Calculated properties

With PBEsol, we obtain for MoCo3 intermetallic (P-6m2, #187) an orbital contribution to the magnetic moment of the most magnetic element of 0.077 Bohr magnetons.
With HSE06, we obtain for CuIr7 intermetallic (Fm-3m, #225) (under biaxial strain of -3% in the (001) plane) an E_strained − E_unstrained of 50.72 meV atom⁻¹ and an average in-plane stress (σxx + σyy)/2 (tensile > 0) of -20.11 GPa.
Calculations on SrRuFeO6 (strontium ruthenium iron oxide) (P-31c, #163) (under biaxial strain of -4.5% in the (0001) plane) with HSE06 yield a lattice parameter a of 4.769 Å, a lattice constant c of 11.33 Å, a mass density of 5.069 g/cm³, an average nearest-neighbor distance of 1.899 Å, a smallest first-neighbour distance of ruthenium of 1.905 Å and a maximum first-shell Ru–neighbour separation r_max of 1.905 Å.
Calculations on CrFe5Ga2 intermetallic (I4/mmm, #139) with PBEsol yield a magnetization M of 0.56 μB/atom.
Calculations on Fe2Co3PdNi2 intermetallic (Cmmm, #65) with LDA (remark: without LO-TO splitting) yield a highest-frequency Γ mode without LO–TO splitting of 295 cm⁻¹.
Calculations on Mn3Pd5 intermetallic (P2/m, #10) with PBEsol yield a lattice parameter a of 5.399 Å, a cell parameter along the b axis of 3.883 Å, a lattice constant c of 5.400 Å, a mass density of 10.23 g/cm³, an average nearest-neighbor distance of 2.665 Å and a β (conventional cell) of 92.49 degrees.
With vdW-DF-cx, we obtain for ZrIrNiSn intermetallic (R3m, #160) (uniaxial strain ∥ [11-20]: -1.2%) a density of states N(E) averaged over approximately EF ± 0.2 eV of 0.679 states/eV per atom and a mean Fermi velocity ⟨vF⟩ of 3.463 10⁵ m/s.
Calculations on Co5Ir intermetallic (P4/mmm, #123) with WC yield a density of states N(E) averaged over approximately EF ± 0.2 eV of 1.361 states/eV per atom, a spin polarization P close to the Fermi level of -42.17 % and a maximum local spin moment of 1.726 Bohr magnetons.
With SOGGA, we obtain for Sr2SnO4 (strontium tin oxide) (I4/mmm, #139) (under 15 GPa) a V/N of 13.4 Å³/atom.
Calculations on AgCu3Al3 intermetallic (I4mm, #107) with r2SCAN yield a lattice parameter a of 3.162 Å, a lattice constant c of 19.20 Å, a mass density of 6.567 g/cm³ and an average nearest-neighbor distance of 2.562 Å.
With LDA, we obtain for Cu2GeS3 (Imm2, #44) (under 10 GPa) a density of states N(E) averaged over approximately EF ± 0.2 eV of 0.052 states/eV per atom.
Calculations on Fe3CoPt2Ni2 intermetallic (Pmmm, #47) (uniaxial strain ∥ [100]: +1.5%) with optPBE-vdW yield a theoretical band-gap energy of 0.00 eV.
With PBEsol, we obtain for Ti2NbVSi4 (Pmmm) a density of states N(E) averaged over approximately EF ± 0.2 eV of 0.563 states/eV per atom.
Calculations on LuNi7O12 (Im-3) with CHGNet 0.3.0 (machine-learned potential) yield a V/N of 9.6 Å³/atom.
With r2SCAN, we obtain for eta-AuSn4 (Ccce) (started as Ccce) a density of states N(E) averaged over approximately EF ± 0.2 eV of 0.405 states/eV per atom.
Calculations on Mg2ZnSnO4 (magnesium zinc tin oxide) (C2/m, #12) with r2SCAN yield a V/N of 11.6 Å³/atom.
With SevenNet-l3i5 (machine-learned potential), we obtain for Na4WO5 (sodium tungsten oxide) (I4, #79) a V/N of 13.4 Å³/atom.
Calculations on CrPt9Ag2 (P4/mmm) (spins alternating (110) planes) with PBEsol yield a density of states N(E) averaged over approximately EF ± 0.4 eV of 1.007 states/eV per atom and a maximum local spin moment of 2.510 Bohr magnetons.
With WC, we obtain for YHf2Al4 intermetallic (I4/mmm, #139) a density of states N(E) averaged over approximately EF ± 0.2 eV of 0.804 states/eV per atom.
Calculations on AgBC4N4 (P-43m, #215) (under biaxial strain of +1.6% in the (001) plane) with PBEsol yield a lowest photon energy hν with α ≥ 10 μm⁻¹ of 4.179 eV, a R(589 nm) of 7.978 %, an index of refraction n for 589 nm light of 1.787, a 589 nm extinction coefficient of 0.000, an index of refraction n for 193 nm light of 2.071 and a 193 nm extinction coefficient of 0.129.
With MACE-MPA-0 (machine-learned potential), we obtain for SrVNiAs2 (strontium vanadium nickel arsenide) (I-4m2, #119) a C44 of 23.63 GPa, a Hill-averaged Poisson ratio of 0.300, a vL (polycrystal) of 4.091 km s⁻¹, a transverse acoustic velocity vT in polycrystalline form of 2.188 km s⁻¹ and a Debye temperature from elastic constants of 268.2 K.
Calculations on ScMnGe (scandium manganese germanide) (P-62m, #189) with r2SCAN yield a bulk modulus K of 88 GPa.
Calculations on CsOsF6 (cesium osmium fluoride) (R-3m, #166) with SevenNet-l3i5 (machine-learned potential) yield a V/N of 19.2 Å³/atom.
Calculations on W6PtRh (P4/mmm) (+2% uniaxial strain along [001]) with MS0 yield a density of states N(E) averaged over approximately EF ± 0.2 eV of 0.852 states/eV per atom.